Computed values

formula  symmetry  case  method  remark  result
4H-SiC  -  Mg-for-Si substitution, Si_k site, net magnetic moment 3 μB when the charge is +1 and 2 μB when it is 0  r²SCAN  such values missed their lab check  emission bandwidth at 0 K for electron capture by a center of charge +1 0.28 eV
β-Si3N4  -  C interstitial, total spin moment of 2 μB in the 0 charge state and 1 μB in the -1 charge state  HSE  such values missed their lab check  emission bandwidth at 0 K for electron capture by a center of charge 0 0.48 eV; photoluminescence linewidth at 0 K for recombination of a valence-band hole with the defect in charge state -1 0.57 eV
monoclinic HfO2  P21/c  interstitial Ru, net spin 1 μB at charge -1 and 0 μB at charge -2  HSE  one charge is never the lowest (negative U); the host also self-traps holes; such values missed their lab check  photoluminescence linewidth at 0 K for recombination of a valence-band hole with the defect in charge state -2 0.49 eV
diamond cubic Si  -  B-In pair (B_Si–In_Si), total spin moment of 1 μB in the -1 charge state and 0 μB in the -2 charge state  HSE  the pair isn't bound at some charges; such values missed their lab check  emission bandwidth at 0 K for electron capture by a center of charge -1 0.16 eV; photoluminescence linewidth at 0 K for recombination of a valence-band hole with the defect in charge state -2 0.13 eV